First-principles data

Compound; Symmetry; measured; Functional; Incompressibility [GPa]
Ba2AgZn2; Amm2; -; DFT-r2SCAN; 24
MgRh₂IrO₆; R3; -; DFT-r2SCAN; 219
Ce₄ThO₁₀; I4/m; -; DFT-r2SCAN; 192
lithium tantalate; R3̄c; LiTaO3 (R3c): bulk modulus = 124.6 GPa (single crystal, 298 K, constant E, Reuss value from measured single-crystal elastic constants); DFT-r2SCAN; 165
Sc₆Pt₅Ge; P2/m; -; DFT-r2SCAN; 135
Lu₅GaS₉; P1̄; -; DFT-r2SCAN; 54
Fe₂RuIr₆; P1̄; -; DFT-r2SCAN; 305
NiAuZn₆; P4/mmm; -; DFT-r2SCAN; 125
Y₆MnTe₂; P6̄2m; -; r²SCAN+rVV10; 57
Cr₂FeAl; Immm; -; DFT-r2SCAN; 123
Nb₄RhIr₃; Pmmm; -; DFT-r2SCAN; 265
BaCo₃O₆; C2/m; -; r²SCAN+U; 119
La₃PdIn₅; P6̄2m; -; DFT-r2SCAN; 62
ordered Zr₂BiAs₀.₅P₀.₅; P3̄m1; -; DFT-r2SCAN; 110
ZrTa2N; P4/nmm; -; DFT-r2SCAN; 216
Ca₃MnTa₃N₈; R3̄m; -; DFT-r2SCAN; 185
Pd₂Pt₄Bi; C2/m; -; DFT-r2SCAN; 188
CaLa₂CBi; P4/mmm; -; r²SCAN+rVV10; 62
NiAu₂Sn₄; C2/m; -; DFT-r2SCAN; 84
LaTaNbIr₂; I4̄m2; -; DFT-r2SCAN; 158
Sr8CuGa2; C2/m; -; DFT-r2SCAN; 18
Cu3(P2O7)2; P21/c; -; DFT-r2SCAN; 38
Cr₂PdPt₆; C2/m; -; DFT-r2SCAN; 225
Ba3ZnIn; Cmcm; -; r²SCAN+rVV10; 17
Mg3Au2Ga4; C2/m; -; DFT-r2SCAN; 72
GdZn; Pm3̄m; -; DFT-r2SCAN; 62
La₃Y₂ScTe₆; C2/m; -; r²SCAN+rVV10; 64
Hf₂Pt₂GaBi; I4̄2d; -; DFT-r2SCAN; 142
KNaSmNbO₅; P4/nmm; -; DFT-r2SCAN; 86
ZrPd₄Pt₃; Immm; -; DFT-r2SCAN; 206
HfNbC₂; P4/mmm; -; DFT-r2SCAN; 279
Ca4RhPt; C2/c; -; DFT-r2SCAN; 41